DFT results

## ReCoP in Pnma, (010) slab, t_film = 7.5 Å
PW91 results
work function: 5.11 eV